{"compound": "Pt2GeSi", "space_group": "P4mm", "method": "MS2", "density of states within about 0.2 eV of the Fermi level [states/eV per atom]": 0.152, "mean Fermi velocity [10⁵ m/s]": 7.992}
{"compound": "CoRh", "space_group": "C2/m", "method": "PBEsol", "density of states within about 0.2 eV of the Fermi level [states/eV per atom]": 1.630, "mean Fermi velocity [10⁵ m/s]": 2.585, "spin polarisation near the Fermi level [%]": -5.83, "largest spin moment on one atom [μB]": 1.761}
{"compound": "B1 InN", "method": "PBEsol", "density of states within about 0.2 eV of the Fermi level [states/eV per atom]": 0.022}
{"compound": "ZrTa", "space_group": "Cmmm, no. 65", "method": "PBEsol", "density of states within about 0.2 eV of the Fermi level [states/eV per atom]": 1.629, "mean Fermi velocity [10⁵ m/s]": 4.350, "shear modulus (Hill average) [GPa]": 34.87, "Young's modulus (Hill average) [GPa]": 96.71, "energy relative to the P-3m1 structure [meV/atom]": -103.4, "Poisson's ratio (Hill average)": 0.387}